Computed values

When cubic Fe4WNb in F-43m, no. 216 is calculated with r2SCAN meta-GGA, the mean Bader basin volume V_Bader of Nb is 13.8 Å3, the mean Bader basin volume V_Bader of W is 17.8 Å3 and the mean Bader basin volume V_Bader of Fe is 11.9 Å3.
When Ca6PdPt5 in Cmmm is calculated with r2SCAN meta-GGA, the mean Bader basin volume V_Bader of Ca is 12.6 Å3, the mean Bader basin volume V_Bader of Pd is 26.6 Å3 and the mean Bader basin volume V_Bader of Pt is 29.7 Å3.
We ran r2SCAN+rVV10 on Ga2BiAs in P-4m2 and found that its mean Bader basin volume V_Bader of Ga is 19.6 Å3, its mean Bader basin volume V_Bader of Bi is 37.2 Å3 and its mean Bader basin volume V_Bader of As is 30.5 Å3.
When Tl2SeI2Br4 in I4/m is calculated with r2SCAN+rVV10, the mean Bader basin volume V_Bader of Tl is 31.4 Å3, the mean Bader basin volume V_Bader of Se is 16.6 Å3, the mean Bader basin volume V_Bader of I is 40.6 Å3 and the mean Bader basin volume V_Bader of Br is 33.3 Å3.